Computed values

Nb5Ge2Sb [Fmmm, #69] | PBEsol | density of electronic states g(E) within roughly 0.4 eV on either side of the Fermi level: 0.572 states/eV per atom
TiTa2Nb5 [I4/mmm, #139], vanadium atom occupying a titanium lattice site, 1 out of 4 | r²SCAN+SOC (remark: doubtful: it includes the strain energy of another functional's geometry) | substitution energy: 0.1 eV
AgAu3Sn [C2/c, #15], (001) slab, thickness t = 9.7 Å | r²SCAN (remark: doubtful: it includes the strain energy of another functional's geometry) | surface formation energy: 0.5 J m-2
Mo2Zn [P-3m1, #164] | HSE06 (remark: doubtful: it includes the strain energy of another functional's geometry) | formation energy from the elements: 0.1 eV per atom